{"formula": "GaN", "case": "(Zn_Ga–Al_Ga) defect complex, defect charge of -1", "xc": "r2SCAN meta-GGA", "Bader charge on a single N atom at 1.1 Å from the defect centre [e]": -1.81, "average partial charge from Bader analysis of 2 nitrogen atoms 2.5 Å away from the defect center [e]": -1.81, "average partial charge from Bader analysis of 2 nitrogen atoms 2.6 Å away from the defect center [e]": -1.61, "average partial charge from Bader analysis of 4 gallium atoms 2.7 Å away from the defect center [e]": 1.61, "Bader charge on a single N atom at 3.3 Å from the defect centre [e]": -1.80, "Bader charge on a single N atom at 3.4 Å from the defect centre [e]": -1.61}
{"formula": "fluorinated monoclinic HfO2(-111) surface (18.3 F/nm²)", "case": "N atom (bonded to 2 C and Si) of intact adsorbed SiH(NMe2)3, at a coverage of 0.76/nm²", "xc": "r2SCAN on r2SCAN+rVV10 geometries", "remark": "the surface is metastable, as it has a lower form; a bond of the surface opens", "atoms-in-molecules (AIM) charge on N in the ground state [e]": -1.57, "Bader charge of N with the core hole (hole charge included) [e]": -1.33, "screening electrons gained by the adsorbate with the core hole (Bader count, which overstates charge transfer)": 0.10}
{"formula": "clean C54-TiSi2(001) slab", "case": "N atom (bonded to C and W) of intact adsorbed W(NtBu)2(NMe2)2, at a coverage of 0.64/nm²", "xc": "r2SCAN on r2SCAN+rVV10 geometries", "remark": "the thin slab distorts; the surface is metastable, as it has a lower form; partly dissociated, with a bond stretched by over 18%; a bond of the surface opens", "atoms-in-molecules (AIM) charge on N in the ground state [e]": -1.17, "Bader charge of N with the core hole (hole charge included) [e]": -1.14, "screening electrons gained by the adsorbate with the core hole (Bader count, which overstates charge transfer)": 0.85}
{"formula": "beta-Si3N4", "sg": "P6_3/m", "case": "(Si_N–Hf_Si) defect complex, +3 charge state, on the nitrogen site with 3 silicon neighbors between 1.73 and 1.74 Å", "xc": "r2SCAN meta-GGA", "remark": "the vacancy's electrons may be shared out unevenly", "average partial charge from Bader analysis of 3 nitrogen atoms 3.4 Å away from the defect center [e]": -2.30, "Bader charge on a single N atom at 4.5 Å from the defect centre [e]": -2.34}